Simulation summary

Pd_C in 4H-SiC (4H, hex. C site, net charge +2, 1E+20 defects/cc, excl. free-carrier scattering) was studied in PBEsol (partly with r2SCAN force constants) + T-matrix and Boltzmann transport (remark: the same calculation in r2SCAN missed its lab check on dopants that give free carriers; the defect's scattering is probably a little low; from a small supercell, whose images affect the defect strongly), where its mean phonon-defect scattering rate τ⁻¹ at a frequency of 2 THz equals 510 ns⁻¹, its mean phonon-defect scattering rate τ⁻¹ at a frequency of 3 THz equals 19 ns⁻¹, its mean phonon-defect scattering rate τ⁻¹ at a frequency of 4 THz equals 14 ns⁻¹, its mean phonon-defect scattering rate τ⁻¹ at a frequency of 6 THz equals 33 ns⁻¹, its mean phonon-defect scattering rate τ⁻¹ at a frequency of 8 THz equals 100 ns⁻¹ and its mean phonon-defect scattering rate τ⁻¹ at a frequency of 12 THz equals 120 ns⁻¹.